Computed values

BaCuIO6 (P312); DFT-r2SCAN; net spin moment 0.0 Bohr magnetons per atom
FeRh2Pt6 (P42/mnm); DFT-r2SCAN; net spin moment 0.6 Bohr magnetons per atom
LiSrGdSe3 (C2/m); r2SCAN+rVV10; net spin moment 0.0 Bohr magnetons per atom
Ca2RhRuO6 (P2_1/c); DFT-r2SCAN; net spin moment 0.3 Bohr magnetons per atom
K4LiPa3Te8 (R-3m); r2SCAN+rVV10; net spin moment 0.2 Bohr magnetons per atom
Tl3Mn2SnBr9 (P-3m1); r2SCAN+U+rVV10; net spin moment 0.0 Bohr magnetons per atom
AgCuScF6 (C2/c); r2SCAN+U; net spin moment 0.1 Bohr magnetons per atom
HgTiCl3 (P-1); r2SCAN+U+rVV10; net spin moment 0.0 Bohr magnetons per atom
Au2ReCl8 (P-1); r2SCAN+rVV10; net spin moment 0.1 Bohr magnetons per atom
Gd4PdGa12 (Im-3m); DFT-r2SCAN; net spin moment 0.0 Bohr magnetons per atom
TaMnSi2 (Immm); DFT-r2SCAN; net spin moment 0.0 Bohr magnetons per atom
Cr4RuPt (F-43m); DFT-r2SCAN; net spin moment 0.0 Bohr magnetons per atom
K2PuCl6 (P-1); r2SCAN+rVV10; net spin moment 0.4 Bohr magnetons per atom
BaSr2LaIr (P4/mmm); DFT-r2SCAN; net spin moment 0.0 Bohr magnetons per atom
UTa3O10 (Fddd); r2SCAN+U; net spin moment 0.1 Bohr magnetons per atom
BaNi4Au8 (I4/mmm); DFT-r2SCAN; net spin moment 0.0 Bohr magnetons per atom
Na2Mn2(C2O4)3·2H2O (P2_1/c); r2SCAN+U+rVV10; net spin moment 0.0 Bohr magnetons per atom
MgMn2(PO4)2 (C2/c); r2SCAN+U; net spin moment 0.0 Bohr magnetons per atom
Cr2(NH3)6(NH2)3I3 (P6_3/mmc); r2SCAN+rVV10; net spin moment 0.0 Bohr magnetons per atom
Ca5Mn8O13 (R3m); r2SCAN+U; net spin moment 0.0 Bohr magnetons per atom
Na2FeSe2 (Ibam); DFT-r2SCAN; net spin moment 0.0 Bohr magnetons per atom
Nb6W5Mn (Immm); DFT-r2SCAN; net spin moment 0.0 Bohr magnetons per atom
TlBe2WF8 (R-3); r2SCAN+U; net spin moment 0.2 Bohr magnetons per atom
Sc6Cu16Al7 (Fm-3m); DFT-r2SCAN; net spin moment 0.0 Bohr magnetons per atom
Rb3AgMn2Br8 (P-3m1); r2SCAN+U+rVV10; net spin moment 0.0 Bohr magnetons per atom
K3Mn2I8 (R-3m); r2SCAN+U+rVV10; net spin moment 0.7 Bohr magnetons per atom
Cs2ScU3O12 (R-3m); DFT-r2SCAN; net spin moment 0.0 Bohr magnetons per atom
Cs3ThPu2Se6 (C2/m); r2SCAN+rVV10; net spin moment 0.9 Bohr magnetons per atom
Nb6CoRu5 (C2/m); DFT-r2SCAN; net spin moment 0.1 Bohr magnetons per atom
TiNiIrGa (F-43m); DFT-r2SCAN; net spin moment 0.0 Bohr magnetons per atom
Sc8PdAu2 (C2/m); DFT-r2SCAN; net spin moment 0.0 Bohr magnetons per atom
Sr6As3O2 (I4/mmm); r2SCAN+rVV10; net spin moment 0.0 Bohr magnetons per atom